{"compound": "Ta (tantalum)", "space_group": "#136", "system": "C–vacancy complex, the lowest of the inequivalent Ta sites, C next to 7 Ta, host Ta displaced off the lattice sites", "method": "PBEsol on rescaled r2SCAN geometries", "remark": "not checked against measurements; includes the vacancy's move to another kind of site", "binding energy of interstitial C to the vacancy (positive if they attract, without zero-point energy) [eV]": 0.40, "binding energy of interstitial C to the vacancy (positive if they attract, with zero-point energy from r2SCAN) [eV]": 0.40}